α-Al2O3, lanthanum–oxygen defect pair (La_Al–O_i), charge -2, atom: Al with 6 O at 1.77 to 2.31 Å, 3.9 Å from the defect by r2SCAN ΔSCF (remark: such values missed their lab check, which had only other elements) → Al 2p XPS chemical shift relative to the defect-free host -0.70 eV, Al 2p initial-state CLS vs. defect-free bulk -0.71 eV, final-state contribution to the Al 2p core-level shift relative to the perfect crystal 0.01 eV